DFT results

HSE06 (partly with r2SCAN force constants) + T-matrix and Boltzmann transport run on 4H-CSi, silicon-site vanadium, 4H structure, k site of the Si sublattice, defect charge +1, 1e20 defects per cm³, phonon-carrier scattering excluded, isotropic average (remark: the same calculation in r2SCAN missed its lab check on dopants that give free carriers; from a small supercell, whose images affect the defect strongly) finished: lattice thermal conductivity at 300 K with defect scattering from the mass difference only = 332 W/m·K